DFT results

HSE06 hybrid DFT run on diamond-cubic Ge (Fd-3m, no. 227), complex of a N substitutional and an Al substitutional (remark: shallow levels aren't counted) finished: most positive stable net charge = 0 e, minimum stable defect charge q = -2 e
HSE06 hybrid DFT run on wurtzite AlN (P6_3mc, no. 186), complex of a missing Al atom and Ge on the Al site (remark: v_Al can rearrange into a lower defect) finished: binding energy ((Ge_{Al}–v_{Al})⁺² formed from Ge_{Al}⁺¹ + v_{Al}⁺¹, energy released on pairing) = -0.50 eV, binding energy ((Ge_{Al}–v_{Al})⁺¹ formed from Ge_{Al}⁺¹ + v_{Al}⁰, energy released on pairing) = 0.26 eV, binding energy ((Ge_{Al}–v_{Al})⁰ formed from Ge_{Al}⁺¹ + v_{Al}⁻¹, energy released on pairing) = 0.89 eV, binding energy ((Ge_{Al}–v_{Al})⁻¹ formed from Ge_{Al}⁺¹ + v_{Al}⁻², energy released on pairing) = 1.29 eV, binding energy ((Ge_{Al}–v_{Al})⁻² formed from Ge_{Al}⁺¹ + v_{Al}⁻³, energy released on pairing) = 1.74 eV